DFT-LDA run on (10-11) rhombohedral Cu1 Ni1 surface (space group R-3m, rhombohedral), 4.3 Å film finished: work function = 4.9 eV
DFT (PBEsol) run on Y3RhPd2In2Sn (space group Cm) finished: density of states within about 0.4 eV of the Fermi level = 0.641 states/eV per atom
DSH run on thortveitite-type scandium pyrosilicate finished: computed widest gap near the Fermi level = 8.607 eV, computed gap between filled and empty levels = 8.607 eV
MACE-MPA-0 (machine-learned potential) run on (100) tetragonal Ni2 Si2 Tb1 surface (space group I4/mmm, tetragonal), 5.9 Å film finished: surface energy = 1.6 J/m2